DFT results

The (111) surface of Ir6Al2B [Fm-3m] (18.1 Å film) was studied in GGA-PBEsol, where its E_vac − E_F equals 5.5 eV. Within r²SCAN, the (101) surface of RhPt4Al5 [P4/m] (5.6 Å film) is found to have an E_vac − E_F of 4.5 eV.